According to DFT-PBEsol, a single Mo adatom on Al(111) with 0.25 ML Pd substituted into the top layer (remark: not checked against measurements; the adatom is partly embedded, or the surface buckles under it; functionals disagree on its spin; the added element's arrangement is assumed) has a hopping diffusion barrier in the easiest direction of 1.408 eV and a barrier for exchange with a surface atom of 0.028 eV.